Computed values

Crystal, Symmetry, Theory, Density [g/cm³], Energy above competing phases [meV/atom], Cohesive energy [eV/atom], States at Fermi level [per eV per atom]
Mn2VO4, Cm, r²SCAN, 4.84, 64, 5.43, 0.11